- first intermediate in the aqueous cleavage of the Si-Ge bond of SiH-Ge at a corner of a ten-atom cage cut from silicon and capped with H, as on a (111) face, with Si elsewhere (a cluster model of SiGe) by water, 3 further explicit waters, in pure water, associative path; at this point: adduct: ωB97M-V/SMD//B3LYP-D4 Si-Ge Wiberg bond order (bond to the leaving group) 0.39, intrinsic atomic orbital charge on the central Si 0.55 e, intrinsic atomic orbital charge on the leaving Ge -0.27 e, Si-O Wiberg bond order (new bond) 0.51
- SiH3-GeH3 + HF2⁻ + NH4⁺ in water, first intermediate of Si-Ge bond cleavage (cluster model of SiGe), 3 further explicit waters, etchant at 1 mol/L, its parts already together, associative path; at this point: adduct: ωB97M-V/SMD//B3LYP-D4 Si-Ge Wiberg bond order (bond to the leaving group) 0.77, intrinsic atomic orbital charge on the central Si 0.72 e, intrinsic atomic orbital charge on the leaving Ge 0.02 e, Si-F Wiberg bond order (new bond) 0.32
- Si(OH)3-GeH3 cluster model of SiGe at the second transition state of Si–Ge cleavage by HF(aq) with H3O⁺(aq), 3 further explicit waters, etchant at 1 mol/L, its parts already together, associative path; at this point: Si-Ge breaks: ωB97M-V/SMD//B3LYP-D4 Si-Ge Wiberg bond order (bond to the leaving group) 0.22, intrinsic atomic orbital charge on the central Si 1.94 e, intrinsic atomic orbital charge on the leaving Ge -0.35 e
- TS2 of Si–Ge bond oxidation by HO2⁻(aq), Si(GeH3)(OH)2–GeH3 model cluster of SiGe, 1 further explicit water, etchant at 1 mol/L, multistep oxidation; at this point: Ge-O forms, Si-Ge breaks, O-O breaks and H transfer: ωB97M-V/SMD//B3LYP-D4 Si-Ge Wiberg bond order (bond to the leaving group) 0.66, intrinsic atomic orbital charge on the central Si 1.34 e, intrinsic atomic orbital charge on the leaving Ge 0.10 e
- intermediate in the aqueous oxidation of the Si-Ge bond of SiH2(OH)-GeH3 (a cluster model of SiGe) by H2O2 with HF, 3 further explicit waters, etchant at 1 mol/L, its parts already together, multistep oxidation; at this point: adduct: ωB97M-V/SMD//B3LYP-D4 Si-Ge Wiberg bond order (bond to the leaving group) 0.96, intrinsic atomic orbital charge on the central Si 0.85 e, intrinsic atomic orbital charge on the leaving Ge 0.21 e
- first transition state in the aqueous oxidation of the Si-Ge bond of Si(GeH3)2(OH)-GeH3 (a cluster model of SiGe) by H2O2 with HCl, 3 further explicit waters, etchant at 1 mol/L, its parts already together, multistep oxidation; at this point: Si-O forms and H transfer: ωB97M-V/SMD//B3LYP-D4 Si-Ge Wiberg bond order (bond to the leaving group) 0.96, intrinsic atomic orbital charge on the central Si 0.54 e, intrinsic atomic orbital charge on the leaving Ge 0.24 e, Si-O Wiberg bond order (forming bond) 0.42